DFT results

When TiHgTeO6 (P-31c, no. 163) is calculated with r²SCAN, the Te 5p electron count per atom (filled states) is 1.2, the band center ε_5p − E_VBM of occupied Te states is -5.50 eV, the O 2p electron count per atom (filled states) is 5.0 and the band center ε_2p − E_VBM of occupied O states is -2.67 eV.
When ZrCu4Ga (F-43m) is calculated with r²SCAN, the Re ε_r at 633 nm wavelength is -18 and the dielectric loss factor ε″ at 633 nm wavelength is 35.
When NiCo2ScC (P4/mmm, no. 123) is calculated with r²SCAN, the plasma frequency ω_p is 3.16 eV, the Fermi velocity v_F (rms) is 3.65 ×10⁵ m/s, the ρ_0 × λ is 20.0 ×10⁻¹⁶ Ω m², the lowest Drude plasma frequency is 3.00 eV, the maximum plasma energy ħω_p is 3.23 eV and the ρ_0λ along the best axis is 17.9 ×10⁻¹⁶ Ω m².
When CoRuAs6 (C2/m) is calculated with r²SCAN, the closest Co–As contact distance is 2.35 angstrom and the closest Ru–As contact distance is 2.42 angstrom.
When Pt2BaB (Ima2, no. 46) is calculated with r²SCAN, the modulus of rigidity is 27.5 GPa, the elastic modulus is 75.1 GPa, the transverse contraction ratio is 0.37, the density is 10.6 g/cc, the bulk modulus of elasticity is 90.8 GPa and the universal anisotropy factor A_U is 1.1.
We ran r2SCAN+rVV10 on RbZnCl3 (Cmc21) and found that its absolute value of eQV_zz/h at the zinc nucleus is 13.2 MHz and its highest NQR transition frequency for Zn is 3.88 MHz.
When ScCo2C (P6222) is calculated with r²SCAN, the calculated VBM–CBM gap is 0.00 eV.
We ran r²SCAN on RuMgLa4 (F-43m, no. 216) and found that its plasma frequency ω_p is 1.14 eV, its Fermi velocity v_F (rms) is 1.30 ×10⁵ m/s and its ρ_0 × λ is 56.4 ×10⁻¹⁶ Ω m².
We ran r²SCAN on RuRh3Ga4 (P4/mmm) and found that its density of electronic states at ε_F is 0.21 per eV per atom.
When RbIrTe2 (R-3m) is calculated with r2SCAN+rVV10, the average partial charge on rubidium by Bader partitioning is 0.74 e, the average partial charge on iridium by Bader partitioning is -0.30 e and the average partial charge on tellurium by Bader partitioning is -0.22 e.
When SnCdRb2Br6 (R-3, no. 148) is calculated with r2SCAN+rVV10, the Rb 4p electron count per atom (filled states) is 6.0, the band center ε_4p − E_VBM of occupied Rb states is -10.41 eV, the Cd 4d electron count per atom (filled states) is 10, the band center ε_4d − E_VBM of occupied Cd states is -8.22 eV, the Sn 5s electron count per atom (filled states) is 1.9 and the band center ε_5s − E_VBM of occupied Sn states is -5.08 eV.
We ran r2SCAN+rVV10 on LaPbKBr6 (P-31c, no. 163) and found that its formation energy relative to the convex hull is 67 meV atom⁻¹, its cohesive energy is 3.67 eV/atom, its density is 4.16 g/cc and its E_form (SOC) is -1.731 eV/atom.